First-principles data

| compound | space group | system | functional | result |
|---|---|---|---|---|
| intermetallic V2Ir3Cu3 | P-4m2 | at a pressure of 20 GPa | DFT (PBEsol) | density of states within about 0.2 eV of the Fermi level 0.926 states/eV per atom |
| ordered Ni2Ge0.25Si0.75 | Imm2 | at a pressure of 4 GPa | rev-vdW-DF2 | density of states within about 0.4 eV of the Fermi level 0.496 states/eV per atom |